DFT results

* MgNiCr4O8 (F-43m), +1.2% biaxial strain in the (111) plane: rigid-ion Morse (force field) mean atomic volume 10.7 Å³/atom
* cubic PbTiSr$_2$O$_6$ (Fm-3m, no. 225): DFT (PBEsol) theoretical density 6.541 g/cm3, mean NN distance 2.142 Å, lattice parameter a 8.115 Å, mean distance d$_{avg}$ of the 6 nearest atoms from the Pb site 2.121 Å
* trigonal ordered Ga$_{0.5}$Al$_{0.5}$As (P3m1, no. 156): HSE06 hybrid DFT calculated minimum vertical band gap 1.619 eV
* monoclinic Zr$_3$CN$_2$ (C2/m, no. 12): optB88-vdW mean atomic volume 12.4 Å³/atom